DFT results

Ti₅Si₄ in P4₁2₁2, no. 92, As substitutional on Si (site 2 of 2), 1/16 substitution
functional: HSE06
density of states within about 0.4 eV of the Fermi level: 0.423 states/eV per atom

Ca₂Rh₃As in R-3m, no. 166, Ni substitutional on Rh, 1/12 substitution
functional: SOGGA
density of states within about 0.4 eV of the Fermi level: 0.538 states/eV per atom

DyFe₄Cu₃O₁₂ in Im-3, no. 204
functional: HSE06
remark: doubtful: the run may have ended in a false, metastable or unconverged electronic or spin state
density of states within about 0.4 eV of the Fermi level: 0.213 states/eV per atom
spin polarisation near the Fermi level: -100 %

TiNbCo6 in Fm-3m, neutral H interstitial, 32-atom cell
functional: PBEsol
density of states within about 0.4 eV of the Fermi level: 1.157 states/eV per atom

B2 RhIn
functional: PBEsol
density of states within about 0.4 eV of the Fermi level: 0.473 states/eV per atom

Sr2Cu6As5 in I4/mmm, neutral Sr interstitial, 26-atom cell
functional: r2SCAN+SOC
density of states within about 0.4 eV of the Fermi level: 0.201 states/eV per atom

NiAl₂O₄ in I4₁/amd, no. 141, In substitutional on Al, 1/8 substitution
functional: r2SCAN
density of states within about 0.4 eV of the Fermi level: 0.004 states/eV per atom
net spin moment of the cell: 8 μB
largest spin moment on one atom: 1.663 μB

NbW₃S₂Se₆ in Imm2, no. 44, neutral vacant S site, 24-atom supercell
functional: rVV10
density of states within about 0.4 eV of the Fermi level: 0.320 states/eV per atom